DFT results

compound, space group, system, method, remark, result
orthorhombic Co3Ni(001) surface, Pmmn, 12.8 Å film, optB88-vdW, -, density of states within about 0.2 eV of the Fermi level 0.878 states/eV per atom; spin polarisation near the Fermi level -62.85 %; largest spin moment on one atom 1.782 μB
orthorhombic Cs2Li4AsSb, Pmm2, "point defect Pb_Li (next to 1 As, 3 Li and 2 Sb), 1 in 16", RS-DDH, doubtful, net spin moment of the cell 1 μB
monoclinic barium tungstate, C2/c, "point defect Sn_W, 1 in 4", HSE06, doubtful: it includes the strain energy of another functional's geometry, substitution energy 8.1 eV
rhombohedral CdHg4Se2Te3(11-20) surface, R3m, 4.5 Å film, HSE12s, -, ionization energy 5.7 eV
filled beta-Mn-type Mo3Ni2N, -, "point defect H_i^×, 24-atom cell", HSE06, -, density of states within about 0.4 eV of the Fermi level 0.372 states/eV per atom
MoPt2, Cmcm, "W substituting for Mo, 1 in 12", LDA, doubtful: it includes the strain energy of another functional's geometry, substitution energy 0.0 eV
orthorhombic Hf3TaC2N2, Cmmm, "point defect Vac_Ta^×, 32-atom cell", r2SCAN, -, mean outward shift of the defect site's first shell of neighbours 0.124 Å; largest shift of a host atom 0.143 Å
rhombohedral Be6NiZn, R-3m, "point defect Fe_Be (next to 10 Be, 1 Ni and 3 Zn), 1 in 24", HSE06, -, density of states within about 0.4 eV of the Fermi level 0.185 states/eV per atom; spin polarisation near the Fermi level -1.88 %; net spin moment of the cell 2.393 μB; largest spin moment on one atom 2.499 μB
cubic TaW2Mo(110) surface, Fm-3m, 4.5 Å film, PBEsol, -, surface energy 3.2 J/m²
rhombohedral YScSe2, R-3m, "point defect Cl_Se, 1 in 14", AM05, doubtful: it includes the strain energy of another functional's geometry, substitution energy 1.1 eV
tetragonal Pt2NiZn, P4/mmm, "point defect Cu_Ni, 1 in 8", PBEsol, -, density of states within about 0.4 eV of the Fermi level 0.895 states/eV per atom; spin polarisation near the Fermi level -11.52 %; net spin moment of the cell 4.178 μB; largest spin moment on one atom 0.578 μB
monoclinic In5GaP3As3, Pm, -, HSE06, -, calculated widest gap near the Fermi level 0.792 eV; calculated gap between filled and empty levels 0.792 eV
orthorhombic KCuS(001) surface, Pnma, 9.3 Å film, HSE06, -, surface energy 0.4 J/m²
Li2BaSrBi2, P-3m1, "(11-20) surface, 9.9 Å film", LDA, -, ionization energy 3.1 eV
tetragonal TiIr2Co3Al2, P-4m2, "point defect Al_Co^× (8-fold site), 32-atom cell, from the pure elements", r2SCAN+rVV10, doubtful: it includes the strain energy of another functional's geometry, formation energy -1.7 eV
tetragonal MnIrPt2, P4/mmm, "point defect Ag_Ir, 1 in 8", mBEEF, -, density of states within about 0.4 eV of the Fermi level 0.739 states/eV per atom; spin polarisation near the Fermi level 1.50 %; net spin moment of the cell 0.702 μB; largest spin moment on one atom 3.964 μB
orthorhombic Ta3NbRu2, Amm2, -, r2SCAN+D3(BJ)-ATM+SOC, -, volume 16 Å³ per atom
Ga3Al2BAs6, C2, -, PBEsol, -, bulk modulus 78 GPa
trigonal Hf4S3Se4Te, P3m1, "point defect Lu_Hf (site 2 of 4), 1 in 12", r2SCAN+D3(BJ), -, density of states within about 0.4 eV of the Fermi level 0.142 states/eV per atom
hexagonal LuTeH, P-6m2, -, r2SCAN, -, shear modulus (Hill average) 58.43 GPa; Young's modulus (Hill average) 140.2 GPa; elastic constant C11 147.1 GPa; elastic constant C12 43.11 GPa; elastic constant C13 39.81 GPa; elastic constant C33 161.1 GPa
orthorhombic Ni6Cu5Al, Immm, "point defect Cd_Cu (site 3 of 3), 1 in 15", r2SCAN+SOC, -, density of states within about 0.4 eV of the Fermi level 0.960 states/eV per atom
MgMn2P2O8F2, P-1, "Sn substituting for P, 1 in 4", mTASK, -, net spin moment of the cell 0.998 μB; largest spin moment on one atom 3.962 μB
rhombohedral SrMnF6(11-20) surface, R-3m, 7.1 Å film, r2SCAN, -, electron affinity 5.8 eV
CdZn5Se4Te2, Cm, -, ωB97X, -, calculated widest gap near the Fermi level 6.087 eV; calculated gap between filled and empty levels 6.087 eV
monoclinic In2AsSb, Pm, "point defect Sn_Sb (site 3 of 3), 1 in 6", LDA, doubtful: it includes the strain energy of another functional's geometry, substitution energy 0.7 eV
cubic Pu4As3P, Pm-3m, -, HSE06, -, magnetic moment 2.5 μB per atom
TiCoCu2, Fmmm, -, r2SCAN, -, density of states within about 0.4 eV of the Fermi level 0.411 states/eV per atom; shear modulus (Hill average) 67.95 GPa; Young's modulus (Hill average) 181.6 GPa; Poisson's ratio (Hill average) 0.337; longitudinal speed of sound in a polycrystal 5.823 km/s; transverse speed of sound in a polycrystal 2.890 km/s
TiTaMoRh, F-43m, "(110) surface, 4.4 Å film", PET-OMAD-S (machine-learned potential), -, surface energy 2.3 J/m²
hexagonal CaZnIn(10-10) surface, P-62m, 18.8 Å film, r2SCAN+rVV10, -, density of states within about 0.2 eV of the Fermi level 0.509 states/eV per atom
tetragonal Ti3Ru2(101) surface, P4/mmm, 11.9 Å film, r2SCAN, -, surface energy 2.8 J/m²
orthorhombic MgLa2, Cmcm, -, HSE06, -, calculated band gap 0.0 eV
monoclinic Sc5GeS5, C2/m, -, r2SCAN, -, lattice constant a 11.77 Å; lattice constant b 5.258 Å; lattice constant c 7.434 Å